{"formula": "YFCl2", "sg": "#194", "xc": "vdW-DF3-opt1", "volume [Å³/atom]": 20.7}
{"formula": "Be2Zn3S2Se3", "sg": "#160", "xc": "DFT (PBEsol)", "mean electron effective mass [m_e]": 0.18}